Q: What does WC give for Al1 Cu1 Ti2 (#47)?
A: The N(E) within ~0.4 eV of EF is 0.945 states/eV per atom.

Q: What does PET-OMat-S (machine-learned potential) give for a neutral Se monovacancy (next to 3 V) in Se4 Ta1 V1 (#187) (24-atom supercell at -0.8% equibiaxial strain parallel to (0001), pure elements as reservoirs) (remark: doubtful: it includes the strain energy of another functional's geometry)?
A: The ΔEf is 1.74 eV.

Q: What does r2SCAN give for ordered Hf0.25Zr0.25Ti0.5Ge0.5Si1.5 (#5)?
A: The N(E) within ~0.4 eV of EF is 0.323 states/eV per atom and the HfTiGeSi3–ZrTiGeSi3 mixing energy (C2 endmembers as reference) is 0.160 meV atom⁻¹.

Q: What does PBE give for a Mo1 Nb1 W1(010) slab (#42) (6.7 Å thin film)?
A: The vacuum work function is 4.87 eV.

Q: What does PBEsol give for the (100) surface of HfNiGe2 (Pmn21) (3.9 Å film)?
A: The surface formation energy is 1.35 J/m².

Task: estimate the PBEsol result for the (100) surface of Pd2Ni3 (C2/m) (3.7 Å film).
Answer: avg. NN distance rNN 2.465 Å, z_max − z_min of the slab's atomic positions 2.765 Å and minimum interatomic distance 2.460 Å

Q: What does rVV10 give for a 2D form of Br2 Pb1 (#156) (thickness of 4 layers) (remark: doubtful)?
A: The electron affinity χ is 4.56 eV.

Task: estimate the PET-MAD-S 1.6 (machine-learned potential) result for a Bi-on-Te substitution in Pt1 S1 Te1 (#156) (sublattice concentration 1/9) (remark: doubtful: it relaxed to a cell whose proportions differ from the given one's by over 8%).
Answer: substitution energy E_sub -0.13 eV

Q: What does r2SCAN give for the (11-20) surface of ZrTiVN3 (P3m1) (4.6 Å film)?
A: The vacuum work function is 3.00 eV.

Q: What does SevenNet-l3i5 (machine-learned potential) give for Mg2ZnSiO5 (Cmme)?
A: The volume is 10.8 Å^3/atom.

Q: What does PBE give for ordered Hf0.5Zr0.5O2 (#119)?
A: The volume is 14.4 Å^3/atom.

Task: estimate the AM05 result for neutral H at an interstitial site in eta-carbide-type Zr4Pd2O (supercell size: 28 atoms).
Answer: N(E) within ~0.4 eV of EF 0.942 states/eV per atom

Task: estimate the r2SCAN result for SnSiGe2O8 (P-1).
Answer: conduction-band effective mass 0.21 m_e

Task: estimate the PBE result for an Al1 Na1 S1 Se1(11-20) slab (#160) (9.0 Å thin film).
Answer: electron affinity χ 2.84 eV

Task: estimate the PBEsol result for a 2D form of ordered BiSbTe0.5Se2.5.
Answer: avg. NN distance rNN 2.860 Å, vertical height h between the lowest and highest atoms 7.191 Å, lattice constant a 4.093 Å, cell length b 7.090 Å, average bond length from Te to its 3 closest atoms 3.090 Å and average bond length from Se to its 3 closest atoms 2.860 Å

Q: What does PBE give for N substituting for C (site 1 of 2) in Si2CGe (P3m1) (1 in 8)?
A: The N(E) within ~0.4 eV of EF is 0.196 states/eV per atom.